## magnesium- and tin-codoped wurtzite AlN, with 4.17% and 4.17% of cation sites occupied, respectively, zero pressure, single Al₄₄Mg₂Sn₂N₄₈ SQS realization, uniform (no nucleation or domain walls) switching through the layered hexagonal structure
GGA-PBEsol results
remark: not checked against measurements
switching barrier: 197.1 meV per formula unit
energy of the reversed state relative to the start, with the dopants left in place: 2.3 meV per formula unit
spontaneous polarization (half the charge switched along c): 131.7 μC/cm²

## Si(100)-(2×1), with one H on each dimer atom, band of the C-C stretch of CH bonded to two C and Hf (2 modes per cell) at the reacting site after the step Si-H* + HfCp(NMe2)3 → Si-Hf(C5H5)(NMe2)2* + HNMe2, 1.2 nm² cell
r2SCAN+rVV10 results
remark: the product may have lower forms
mean length of the stretching bonds: 1.416 Å
Cartesian force constant between the bond's two atoms (along the bond): 29.0 eV/Å²
share of the named motion in the band: 72 %

## Ge_Sn point defect in unsupported puckered 2D SnSe
HSE results
remark: a lower bound, as the guest's own compounds aren't counted; not checked against measurements
formation energy when neutral (Sn-rich, with Ge from diamond-structure Ge): 0.46 eV
formation energy when neutral (Se-rich, with Ge from diamond-structure Ge): -0.32 eV

## wet chemical oxidation of the Si-Si bond in silicon (cluster model Si(OH)₃-SiH₂OH) by aqueous HO₂⁻, with 3 extra water molecules treated explicitly, 1 mol L⁻¹ etchant, oxidation via a multistep mechanism
PBE0-D3(BJ)/SMD//B3LYP-D4 results
remark: this method missed its lab check; no saddle was found, so a constrained structure stands in for it
Gibbs energy of the first transition state relative to the separated reactants (Si-O forms, 25 °C): 7.3 kJ/mol

## gaseous ZnCl2(NH3), name: amminedichlorozinc
ωB97M-V without VV10//ωB97X-D3(BJ) results
remark: not checked against measurements
mean static electronic polarizability: 9.66 Å³

## surface-hydroxylated m-HfO₂(001) (7.6 OH_br/nm²), surface Hf atom (bonded to 6 O, and to N of the adsorbate; 1.0 Å below the adsorbate-free surface's top heavy atom) beside reacted Hf(NMe2)4 (turned into C8H25HfN4 (with H from the slab, on Hf and O)), surface coverage 0.95 nm⁻²
r2SCAN on r2SCAN+rVV10 geometries results
remark: other products may be lower
Bader charge of Hf (ground state): 2.62 e
Bader charge of Hf (with the core hole, counting its charge): 2.74 e

## amorphous InGaZnO4, In atom (bonded to 5 O; 2.73 Å from the defect) at interstitial H (charge -1; as a hydroxyl; nearest metals Ga at 2.4 Å, In at 2.5 Å, In at 2.7 Å, In at 2.9 Å and In at 3.1 Å)
r²SCAN results
remark: not checked against measurements; a learned potential made the glass; metals trap two of the electrons, and in HSE06 such forms are almost never as stable as charge +1; includes a lasting rearrangement of the glass; without the cell's charged background, about 0.2 eV higher per unit of positive charge; with the core hole its sign may differ
initial-state In 1s binding-energy shift (relative to its element's mean in the defect-free film): 0.51 eV
initial-state In 1s binding-energy shift (relative to the same atom without the defect): 0.36 eV

## polar orthorhombic (Pca21) ZrO2 with Sr on 6.25% of the cation sites and compensating vacancies on 3.12% of the O sites, (111) film at 0% biaxial strain, one quasi-random Zr30Sr2O62 cell, single domain, axis 1 the long one and 3 along the polarization as counted from fluorite
r2SCAN+rVV10 results
remark: not checked against measurements
elastic constant C44: 82 GPa
elastic constant C55: 73 GPa
elastic constant C66: 99 GPa

## asymmetric 48.6° grain boundary (2 -5 0)/(-14 -1 8) (Σ87) in fcc Cu
r2SCAN + Landauer transport results
remark: this method missed its lab check
specific resistance: 0.212 fΩ m²
mean electron reflection probability (incident from the (2 -5 0) grain): 19.2 %
mean electron reflection probability (incident from the (-14 -1 8) grain): 20.0 %
Landauer conductance per area: 0.9266 ×10¹⁵ S/m²

## the reaction Hacac* → acac* + H* on Co(0001), Hacac: acetylacetone (enol), acac: acetylacetonate
rev-vdW-DF2 results
O-H distance in the transition state (breaking bond): 1.31 Å
magnitude of the transition state's imaginary frequency (rigid slab): 1256 cm-1
net Bader charge on the adsorbate in the transition state: -0.86 e
zero-point correction to the forward barrier: -0.20 eV

## amorphous Si₃N₄ with surface densities of 4.3 NH₂ and 4.3 NH per nm², reaction [C5H7O2]* + HfCp(NMe2)3 → NMe2* + [C5H7O2]Hf(C5H5)(NMe2)2 (HfCp(NMe2)3 = (cyclopentadienyl)tris(dimethylamido)hafnium) at a full inhibitor layer of acetylacetone (enol) (bound by Hacac + NH2* → C5H7O2* + NH3; 3.4 per nm²), less one molecule per cell,, 1.16 nm² supercell, gas pressure 10 Pa
transition-state theory on rev-vdW-DF2//r2SCAN+rVV10 results
remark: not checked against measurements; from a constrained structure, not a true saddle; its edge-sharing tetrahedra may be unusually reactive; one patch of a glass that a learned potential made; the final products' energy is unknown; the slab has a lower form; with estimated vibrations
log10 of the net rate per site in s⁻¹, ignoring competing reactions (150 °C): -48.2
log10 of the net rate per site in s⁻¹, ignoring competing reactions (250 °C): -39.8
log10 of the net rate per site in s⁻¹, ignoring competing reactions (350 °C): -34.1

## CH3CHCH adsorbed on Si-terminated Mo5Si3(110)
rev-vdW-DF2 results
net Bader charge on the adsorbate: -0.50 e
work function change on adsorption (one adsorbate per 1.01 nm²): -0.40 eV
highest harmonic wavenumber of the adsorbate: 3015 cm-1